Calculated properties

crystal  system  functional  remark  result
film of Nb5Se4(100) on lanthanum yttrium oxide (100)  -  r2SCAN+rVV10  this method failed a lab check: work of separation  ideal work of separation 0.71 J m-2
KPrO2(0001) covered by ceria(111)  -  r2SCAN+rVV10 with HSE06 band edges  4f levels left out  VBO (CeO2 relative to KPrO2) -2.15 eV; CBO (CeO2 relative to KPrO2) -3.69 eV
platinum monogermanide in contact with aluminum phosphide (001)  -  r2SCAN with HSE06 band edges  this method failed a lab check: a barrier's change between two contacts on one III–V crystal; this method failed a lab check: a barrier's change between two nitrides or other such compounds on Si or Ge  n-type Schottky barrier 0.90 eV; p-type Schottky barrier 1.36 eV
Re2P in contact with gallium nitride (0001)  -  r2SCAN with HSE06 band edges  this method failed its lab check  n-type Schottky barrier 0.78 eV; p-type Schottky barrier 2.37 eV
thallium(0001)–thortveitite-structured yttrium disilicate (111) interface  -  r2SCAN+rVV10  -  interfacial distance 2.49 angstrom
vanadium(111)/tungsten disulfide (0001) interface  -  r2SCAN+rVV10 with HSE06 band edges  this method failed a lab check: a barrier's change between two metals on one substrate  n-type Schottky barrier 0.63 eV; p-type Schottky barrier 0.88 eV
InSb/Cd0.125Mg0.875Te on InSb(110)  -  HSE06 + spin-orbit coupling  this method failed a lab check: barrier for electrons  CBO (Cd0.125Mg0.875Te relative to InSb) 1.164 eV
chromium triiodide (0001) covered by indium vanadate (010)  -  r2SCAN+rVV10 with HSE06 band edges  -  VBO (InVO4 relative to CrI3) -3.52 eV; CBO (InVO4 relative to CrI3) -0.35 eV
film of tantalum pentoxide (100) on tungsten mononitride (0001)  -  r2SCAN+rVV10  this method missed its lab check  film material's bulk static relative permittivity normal to the interface 28.0; bulk ε∞ of the film material along the surface normal 5.12
P in Ti at 600 K  -  r²SCAN  -  grain boundary segregation free energy -0.740 eV; most negative segregation energy -1.053 eV; ΔV per solute atom -9.820 Å³
platinum(001)–fluorite-structured strontium fluoride (110) interface  -  r2SCAN+rVV10  this method failed a lab check: a work of adhesion's change between two substrates  ideal work of separation 0.59 J m-2; work of adhesion (limited to the metal's work of cohesion) 0.59 J m-2; equilibrium contact angle 140 °
thallium indium disulfide (0001) covered by AlInN2(110) [wurtzite (10-10)]  -  r2SCAN+rVV10 with HSE06 band edges  -  VBO (AlInN2 relative to TlInS2) -0.98 eV; CBO (AlInN2 relative to TlInS2) 0.75 eV
Pmmn Cu3Sn(100) on P6222 NbSi2(0001)  -  r2SCAN+rVV10  -  ideal work of separation 2.96 J m-2; shortest distance across the interface 2.32 angstrom; V_CPD 0.66 eV
film of cubic carbon(111) on Ba2TiSi2O8(100)  -  r2SCAN+rVV10  -  shortest distance across the interface 1.41 angstrom
Ni2B on InGaAs2(001)  -  r2SCAN with HSE06 band edges  this method failed its lab check  n-type Schottky barrier 0.08 eV; p-type Schottky barrier 0.44 eV
interface of germanium with Ge0.375Si0.625, strained to Si0.375Ge0.625 (001)  -  HSE06 + spin-orbit coupling  -  CBO (Ge0.375Si0.625 relative to Ge) -0.387 eV; VBO (Ge relative to Ge0.375Si0.625) 0.542 eV; calculated band gap of Ge 0.695 eV; calculated band gap of Ge0.375Si0.625 0.849 eV
film of potassium selenide (110) on Bi2Al4O9(001)  -  r2SCAN+rVV10  -  ideal work of separation 0.41 J m-2; shortest distance across the interface 2.59 angstrom; interface dipole Δ -0.38 eV
molybdenum diselenide/SiH van der Waals heterostructure  -  r2SCAN+rVV10 with HSE06 band edges  this method failed a lab check: barrier for holes  VBO (SiH relative to MoSe2) 0.058 eV
film of nickel germanide (101) on NdMg2(110)  -  r2SCAN+rVV10  -  ideal work of separation 2.54 J m-2; shortest distance across the interface 2.47 angstrom; V_CPD 1.36 eV
film of lanthanum scandate (100) on ML tungsten diselenide  -  r2SCAN+rVV10  this method missed its lab check  out-of-plane optical permittivity ε∞,⊥ of the film 4.65
Ba2PCl(10-14) covered by titanium dioxide (100) [P42/mnm]  -  r2SCAN+rVV10 with HSE06 band edges  -  VBO (TiO2 relative to Ba2PCl) -1.98 eV; CBO (TiO2 relative to Ba2PCl) -0.42 eV
B in place of Ge at the interface of NiGe(010) on Ge(001)  1.55×10¹⁴ per cm²  HSE  an idealized interface; the same calculation in r2SCAN failed its lab check  electron Schottky barrier height 0.69 eV; φB,p 0.06 eV
strontium metaantimonate (10-12) covered by GeAsSe(001)  -  r2SCAN+rVV10 with HSE06 band edges  -  VBO (GeAsSe relative to SrSb2O6) 1.72 eV; CBO (GeAsSe relative to SrSb2O6) -0.86 eV
amorphous B2O3 on Si  -  r2SCAN with hybrid band edges  a learned potential made the glass; this method failed its lab check  CBO (B2O3 minus Si) 3.426 eV; VBO (barrier for holes from Si into B2O3) 5.84 eV